{"formula": "Y2C (yttrium hypocarbide)", "case": "thin film exposing the (11-20) face, about 7 Å thick", "xc": "DFT-PBEsol", "workfunction [eV]": 2.8}
{"formula": "AuCu2Zn intermetallic", "sg": "I4/mmm", "case": "(100) slab, 7.5 Å film", "xc": "r2SCAN+SOC", "workfunction [eV]": 4.5}
{"formula": "Mg2HfGa5 intermetallic", "sg": "P-1", "case": "neutral magnesium monovacancy, 32-atom cell, from the pure elements", "xc": "r2SCAN+SOC", "remark": "doubtful: it includes the strain energy of another functional's geometry", "formation energy [eV]": -0.2}
{"formula": "PuNTe", "sg": "P4/nmm", "case": "neutral plutonium monovacancy, 24-atom cell", "xc": "rVV10", "mean radial displacement of the defect's first coordination shell (positive outward) [Å]": 0.201, "largest atomic shift in the host crystal [Å]": 0.234}